Calculated properties

Formula	System	Functional	Remark	Isotropic ⁹¹Zr hyperfine coupling a [MHz]
baddeleyite (zirconia)	Sc$_{\mathrm{Zr}}$-Ga$_{\mathrm{Zr}}$ pair, charge -1, spin 1/2, about C1 symmetry, nucleus: Zr with 7 O at 2.05 to 2.28 Å, 2.28 Å from the atom with the most spin	PBEsol on HSE06 geometries	this charge is never the stable one; the isotropic part is numerically unsure by about 3 MHz; the isotropic part lacks core polarization	8.41